First-principles data

Crystal; Space group; System; expt.; Functional; Remark; IP [eV]
BaCdFP (100) surface; P4/nmm; thickness t = 6.6 Å; -; r²SCAN; -; 3.77
cubic AlSb (110) surface; -; thickness t = 6.6 Å; ionisation energy = 5.15 eV (single crystal, (110) face, photoelectric threshold); MS2; -; 5.15
SSe2Sn2Te; Pm; two-dimensional (2D) nanosheet, 1 ML; -; r2SCAN+rVV10; doubtful; 5.76
diamond cubic Si (110) surface; -; H-capped slab of thickness 13.6 Å; -; GGA-PBE; -; 4.67
Y2HfGeO7; Cm; (010) surface, 13.9 Å film; -; HSE06@PBE; -; 6.94
In2TeSe; R3m; sheet, 2 layers; -; PBE+D3(BJ); doubtful; 5.57
BiS2SbSe; -; two-dimensional (2D) nanosheet; -; LDA; -; 6.03
InGa3Sb4; R3m; (11-20) surface, 6.7 Å film; -; GGA-PBE; -; 4.60